{"formula": "bare W(110) versus amorphous Si3N4 with 4.3 NH2 and 4.3 NH per nm²", "case": "initial uptake of HfI4 after the inhibitor acetylacetone (enol) (100 Pa; a full layer wherever it stays), precursor at 10 Pa", "xc": "transition-state theory on optB88-vdW//r2SCAN+rVV10 (no better than guessing on published processes)", "remark": "r2SCAN+rVV10 missed its lab check on sticking probabilities; first steps on ideal surfaces, not a film's selectivity; one patch of a glass that a learned potential made; the limits are for a further step that takes 1 s or no time; the slab has a lower form; this approach missed its lab check on selectivity; uptake on Si3N4 may be too high", "log10 uptake-rate ratio, W(110) over Si3N4, at 150 °C (lower bound)": -17.4, "log10 uptake-rate ratio, W(110) over Si3N4, at 250 °C (lower bound)": 12.9, "log10 uptake-rate ratio, W(110) over Si3N4, at 350 °C (lower bound)": 9.1, "upper bound of log_10(r_W(110)/r_Si3N4), r = uptake rate, at 150 °C": 38.8, "upper bound of log_10(r_W(110)/r_Si3N4), r = uptake rate, at 250 °C": 31.6, "upper bound of log_10(r_W(110)/r_Si3N4), r = uptake rate, at 350 °C": 26.7}